Calculated properties

crystal, space group, method, average DOS within approximately ±0.4 eV of the Fermi level [states/eV per atom]
TaNb₅C₆, #155, WC, 0.432
TiNbRh₆Pb₄, #65, HISS+SOC, 0.493